First-principles data

With DD-PBE0, we obtain for an extra H₂O molecule, whole or dissociated into two OH groups, in amorphous Ga-Zn oxide (Ga:Zn = 5:1) (at a site beside a void where it rests at charge 0 as a whole molecule, with O bonded to Ga at 1.96 Å) (remark: a learned potential made the glass; not checked against measurements, and a related check on crystals missed; one site in one model) an energy of two hydroxyls relative to the intact molecule of 0.28 eV.

Calculations on Mg in solid solution in hexagonal zirconium boride (ZrB2) in No. 191 (element-rich limits at μi = μi(pure element) or where a vacancy formation energy reaches zero, other compounds neglected) with RPBE on r²SCAN geometries (remark: not checked against measurements; may not be converged with the cell's size; this route is in doubt) yield an activation energy for interstitial diffusion at equilibrium under Zr-rich conditions, referenced to the most stable site of 9.78 eV and an activation energy for interstitial diffusion at equilibrium under B-rich conditions, referenced to the most stable site of 12.77 eV.

Calculations on F-43m AlAs with [Sn_Al] = 1.4×10²¹ cm⁻³ (6.25% of Al sites) (without spin-orbit coupling, periodic arrangement of neutral dopant atoms, undoped bulk r2SCAN cell dimensions) with r2SCAN meta-GGA (remark: the same calculation in HSE06 missed its lab check) yield a calculated shift in band-gap energy when the undoped host is given as many electrons, balanced by a uniform positive background charge of -0.020 eV, an optical effective mass for the same electron doping modelled by a uniform neutralising background instead of dopants of 0.438 m0 and an unscreened plasma energy ħω_p of the undoped host at the same electron density in jellium of 2.07 eV.

Calculations on the dissociation of adsorbed CH3CH2OH into adsorbed CH2CH2OH and H on PF3-precovered Mo(110) (3.6 PF3 per nm²) (simulation cell of 1.12 nm² in the surface plane) with r²SCAN+rVV10//rev-vdW-DF2 (remark: not checked against measurements) yield an energy of reaction with all species adsorbed separately of -0.72 eV.

With r2SCAN meta-GGA, we obtain for an O atom (bonded to 2 In and 1 Zn; 3.61 Å from the defect) at interstitial H (charge +1; as a hydroxyl; nearest metals In at 2.5 Å, In at 2.5 Å, In at 2.8 Å, In at 3.0 Å and In at 3.3 Å) in amorphous phase of In-Ga-Zn-O with 4:1:1 cation stoichiometry (remark: not checked against measurements; a learned potential made the glass; without the cell's charged background, about 0.2 eV higher per unit of positive charge; with the core hole its sign may differ) an initial-state O 1s core-level shift (CLS) from the mean O binding energy in the defect-free film of -0.10 eV and a defect-induced initial-state shift in the O 1s binding energy of the same atom of 0.12 eV.

With PBEsol (partly with r²SCAN force constants) + T-matrix and Boltzmann transport, we obtain for Co at the Ga position in rhombohedral IGZO (ZnInGaO4) in No. 160 (ordered host lattice, charge-neutral defect with 2 unpaired electron spins, N_defect = 1 x 10^20 cm^-3) (remark: the same calculation in r2SCAN missed its lab check; leaves out scattering by the defect's spin or reorientation; the real, disordered material conducts heat much less well) a ⟨τph-def⁻¹⟩ at 1.5 THz (mass difference only) of 0.014 ns⁻¹.

Calculations on the Al–F complex (Al(Hf)–F(O)) in ferroelectric orthorhombic hafnium dioxide (charge +1, spin 1/2, on the O site with 3 Hf at a mean 2.10 Å, about C1 symmetry, nucleus: Al with 5 O at 1.88 to 1.98 Å, part of the defect, 1.89 Å from the atom with the most spin) with PBEsol on HSE06 geometries (remark: a lower, rearranged state exists; the electron may be partly the host's own) yield an e²qQ/h of ²⁷Al of 10.9 MHz and a Voronoi atomic spin population ρ of -0.008 electrons.

Calculations on the WOF4 + In(CH3)3 → WO(CH3)F3 + In(CH3)2F ligand-exchange transition state in the gas phase (step 2 of 2 on the singlet surface) with ωB97X-D3(BJ) yield an imaginary-mode wavenumber (magnitude) of 80 1/cm and a Hirshfeld group charge Q of the atoms originating from the first reactant of -0.32 e.

Calculations on an isolated W adatom on Cu(100) whose top layer contains Co at a fraction of 1/4 with DFT (PBEsol) (remark: the same calculation in r2SCAN+rVV10 missed its lab check on metal adatoms; a lower site may have been missed; functionals disagree on its spin; the added element's arrangement is assumed; one such structure, met by chance) yield an adsorption energy of the atom from vacuum, after it has incorporated into or reconstructed the surface of -7.018 eV.

Calculations on a Mo atom (bonded to 1 Ti at 2.59 Å, 10 Mo at 2.61 to 3.20 Å and 1 Si at 2.88 Å; bonded to the added Ti; in the electrode's outer plane) at Ti on Si's site (2.5 Å into the amorphous SiO2 from the electrode's outer plane) in a stack of Mo(110)/a-SiO2/Mo(110) (+1.8 O/nm²) with r²SCAN ΔSCF (remark: atoms' shifts narrowly missed their lab check; one small model of the interface; the stack has a lower, rebuilt form; includes a wider rearrangement of the stack) yield a XPS binding-energy shift of Mo 3d from the same atom's defect-free value of -0.28 eV.

With harmonic transition-state theory on RPBE//rev-vdW-DF2, we obtain for the reaction Ru(Me-amd)2(CO)2* + H* → Ru(Me-amd)(CO)2* + HMe-amd* on Ru(0001) precovered with 10.1 H per nm² (1.59 nm² cell, HMe-amd: N,N'-dimethylacetamidine, Me-amd: N,N'-dimethylacetamidinate) (remark: the search may have missed a lower arrangement of the layer; the barrier may be too low, as DFT didn't follow the whole path; may be too fast, as any rise to the separated fragments isn't counted) a common logarithm of the rate constant of the forward reaction in s⁻¹ per site, at 200 °C and unit coverages of 4.3 and a common logarithm of the rate constant of the forward reaction in s⁻¹ per site, at 400 °C and unit coverages of 7.7.

With ωB97M-V/SMD//B3LYP-D4 with 12 explicit outer waters, we obtain for [Ni(C6H5N3)(H2O)5]²⁺ + C6H5N3 ⇌ [Ni(C6H5N3)2(H2O)4]²⁺ + H2O in water (ligand, in any protonation state: benzotriazole) (remark: this method missed its lab check; the method's mean absolute error on like measurements is 2.5 log units) a log10 of the association constant at 25 °C of 1.5 and a standard free energy of reaction (ΔG°_r, 25 °C) of -8.4 kJ mol⁻¹.